According to DFT (PBEsol), a freestanding sheet of HfSSe (biaxial in-plane strain ε = +1%) has an electron affinity of 5.09 eV.
At the rev-vdW-DF2 level, AlB₃N₂Sb₂ (space group No. 25) shows a volume of 15.0 Å³ per atom.